Simulation summary

r²SCAN+rVV10 predicts that pseudomorphic V on TiN(111) with a full monolayer of O on the next N sites (remark: this method missed its lab check on wetting; an idealized termination) has a wetting energy per atom for monolayer 1 (relative to unstrained bulk metal, negative if wetting is favorable) of 1.32 eV, a per-atom energy of added monolayer 2 with the unstrained bulk metal as zero of -0.17 eV, a per-atom energy of added monolayer 3 with the unstrained bulk metal as zero of 0.38 eV, a Δγ = (EML/sub − E_sub − N E_bulk)/A of 2.73 J/m2 and a per-atom atomization energy of the first adsorbed monolayer, to free atoms and the bare substrate of 3.60 eV.
HSE06 hybrid DFT predicts that a Ce dopant on an Al site (CeAl) in α-aluminium oxide has a r_min(Ce–O), charge state q = +2 of 2.04 Å, a Ce off-site displacement, q = +2 of 0.43 Å, a r_min(Ce–O), charge state q = +1 of 2.04 Å, a Ce off-site displacement, q = +1 of 0.42 Å, a r_min(Ce–O), charge state q = 0 of 2.11 Å and a Ce off-site displacement, q = 0 of 0.51 Å.
PBEsol ΔSCF on r²SCAN+rVV10 geometries gives an O atom (in CHO2; bonded to C, and to Si of the surface) of reacted HCOOH (split into CHO2 (on Si) and H (on O)) on dehydrated a-SiO₂ surface carrying free OH groups (1.4 per nm²) alongside strained, exposed Si atoms (coverage 0.69 per nm²) (remark: its lab check passed, but had no case like this; one small patch, and a learned potential made the glass; the surface is metastable, as it has a lower form; other products may be lower) an O 1s binding energy (referenced to the vacuum level of the adsorbate-free surface, calibrated to one measured line) of 539.68 eV and an oxygen 1s core-electron binding energy shift (ΔCEBE) from the same level in the substrate of 1.51 eV.
HSE06 hybrid DFT gives Pca2_1 ZrO₂ with 12.5 cat.% Y filling consecutive cation layers one by one along the a axis and compensating V_O on 3.12% of O sites (stress-free, Zr28Y4O62 cell, single domain, axis 1 the long one and 3 along the polarization as counted from fluorite) (remark: not checked against measurements; the polar phase is strongly distorted) a stiffness matrix element C11 of 321 GPa, a stiffness matrix element C22 of 402 GPa, a stiffness matrix element C33 of 389 GPa, a stiffness matrix element C23 of 124 GPa, a stiffness matrix element C13 of 96 GPa and a stiffness matrix element C12 of 115 GPa.
ωB97M(2)//PBE0-D3(BJ) predicts that the gas-phase reaction WOF4 → WF4 + O (remark: not checked against measurements) has a ΔH_298K of reaction of 695.9 kJ/mol.
r²SCAN+rVV10 on rescaled rev-vdW-DF2 geometries gives a single N dopant replacing a host atom 2.2 Å under the Ir(111) surface (N relaxes off the site) (remark: the same calculation in rev-vdW-DF2 missed its lab check on pure metals) a reaction energy of N-for-Ir substitution by NH₃ gas, with 3/2 H₂(g) and solid Ir as by-products of 4.00 eV and a ΔE_seg (this site minus the equivalent site at 4.4 Å depth) of -0.72 eV.
HSE06 hybrid DFT gives In on Sc's site in cubic Sc2O3 (Ia-3) (on the 8a site with 6 O neighbours at a mean 2.12 Å) (remark: the host's gap may be too narrow) a (0/-2) defect level above the top of the valence band of 5.28 eV and a (0/-2) defect level below the bottom of the conduction band of 0.43 eV.
DFT (PBEsol) gives paired Zr and Si vacancies in ZrSi₂ (zirconium disilicide) (Cmcm) (remark: the same calculation in r2SCAN missed its lab check on diffusion in compounds; a lower path may exist) an a-axis diffusion barrier of 2.17 eV, a diffusion activation energy Q along the a axis, defect formation plus migration, stoichiometric composition at 300 °C of 4.93 eV, an activation energy for migration along [001] of 2.16 eV and an activation enthalpy for diffusion parallel to c, ΔHf + ΔHm, at stoichiometry and 300 °C of 4.92 eV.
PBEsol ΔSCF on r²SCAN+rVV10 geometries predicts that a Cl atom (in Cl4H5HfN3Ta; bonded to Ta; Cl-Ta 2.42 Å; one of 3 alike) of the adsorbed product of the step Hf-N-H* + TaCl5 → Hf-N-TaCl4* + HCl (earlier: HfCl4 binds at N-H and loses Cl as HCl, then NH3 replaces the grafted group's Cl with NH2, releasing HCl (three times)) on (0001) surface of β-Si₃N₄ with NH₂ and NH coverages of 6.0 and 6.0 nm⁻² (coverage 0.67 per nm²) (remark: not checked against measurements; the product may have lower forms) has a Cl 2p3/2 CLS w.r.t. site-averaged Ta-bound Cl in TaCl₅(g) of -3.96 eV.
ωB97M(2) with measured sublimation enthalpies and rev-vdW-DF2's formation energy of the solid predicts that the reaction NbBr₅(gas) + 13/8 Si₂H₆(gas) ⟶ NbSi₂(solid) + 5/4 SiBr₄(gas) + 39/8 H₂(gas) (remark: the same calculation in ωB97M-V missed its lab check) has a ΔrH(298 K) of -3.25 eV.
r²SCAN+rVV10//rev-vdW-DF2 predicts that the reaction Rh(CH2CHCHCH2)(Cp)* → Rh(CH2CHCHCH)(Cp)* + H* on Rh(111) (remark: this method puts whole depositions too far uphill; the slab's lower magnetic state isn't used) has a ΔEr (each adsorbed species calculated separately) of -0.72 eV.
HSE06 hybrid DFT predicts that Na on Ga's site in wurtzite GaN (P63mc) (charge +1, spin 3/2, about C3v symmetry, nucleus: Ga with 4 N at 1.94 to 2.01 Å, 4.95 Å from the atom with the most spin) (remark: the isotropic part lacks core polarization) has a ⁶⁹Ga A-tensor eigenvalue of least magnitude of -2.76 MHz, an intermediate-magnitude principal value of the ⁶⁹Ga hyperfine tensor of -3.23 MHz and a largest-magnitude principal value of the ⁶⁹Ga hyperfine tensor of -3.23 MHz.